We ran HSE on PdNbTi2 [#225] and found that its elastic constant C44 is 36.92 GPa, its Poisson's ratio (Hill average) is 0.348, its longitudinal speed of sound in a polycrystal is 5.503 km/s, its transverse speed of sound in a polycrystal is 2.656 km/s and its elastic Debye temperature is 353.7 K.
When Ga2Al2As3Bi [#35] is calculated with GGA-PBEsol (remark: without LO-TO splitting), the top optical phonon is 343 cm-1.
We ran r²SCAN on AlZrSe [#129] (using the ZrGaSe cell parameters) and found that its density of states within about 0.2 eV of the Fermi level is 0.458 states/eV per atom, its Drude plasma energy (mean over directions) is 4.271 eV, its Drude plasma energy (in the basal plane) is 5.058 eV, its Drude plasma energy (along c) is 1.887 eV, its resistivity times mean free path, ρλ (mean over directions) is 17.62 10⁻¹⁶ Ω m² and its resistivity times mean free path, ρλ (in the basal plane) is 13.77 10⁻¹⁶ Ω m².
When HgNa2Se2 [#139] (under biaxial strain of +0.8% in the (001) plane) is calculated with PET-OMat-S (machine-learned potential), the volume is 31.1 Å³/atom.
We ran vdW-DF3-opt1 on PbSnBe2Sb4 [#82] and found that its volume is 28.0 Å³/atom.
We ran GGA-PBEsol on VTi2Si2 [#127] (under uniaxial strain of +1% in the [110] direction) and found that its lowest optical phonon at the zone centre (negative if imaginary) is 140.5 cm⁻¹.
We ran GGA-PBEsol on D022 TaAl3 [I4/mmm] (remark: doubtful) and found that its phonon-limited resistivity at 300 K is 24.4 μΩ cm. Experiment gives it a resistivity of 141.9 μΩ cm.
We ran r²SCAN on LaCuO3 [R-3c] (-1.5% biaxial strain in the (10-10) plane) (remark: without LO-TO splitting) and found that its top optical phonon is 615 cm-1.